At the DFT-PBEsol level, Fe3AlN4 [R3m] (ε_biax = -1.2% in the (0001) plane) shows a volume of 9 Å³/atom.
According to DFT-HSE06, calcium oxide (ε_biax = -3.6% in the (110) plane) has a computed min. direct gap of 5.523 eV, a hole effective mass (harmonic mean over directions) of 0.858 m_e and an average in-plane stress (tensile positive) of -10.03 GPa. As measured, unstrained CaO (NaCl type, Fm-3m) has a smallest direct gap of 6.88 eV (single crystal, 2 K, direct gap at X point).
According to DFT (LDA), ReMoP2 [P63/mmc] has a computed band-gap energy of 0.0 eV.
At the DFT-HSE06 level, Fr2KInCl6 [Fm-3m] shows a density of 3.943 g/cm3, a ⟨d_NN⟩ of 2.857 Å, an a-axis lattice constant of 11.10 Å and a mean bond length between the In site and its 6 nearest neighbours of 2.525 Å.